{"compound": "Zr3O", "space_group": "P6322", "system": "-1% biaxial strain in the (0001) plane", "method": "r2SCAN", "relative change in the (0001) interplanar spacing [%]": 0.773}
{"compound": "Y₂Sc₂InN₅", "space_group": "Imm2", "method": "PBEsol", "volume [A^3/atom]": 13}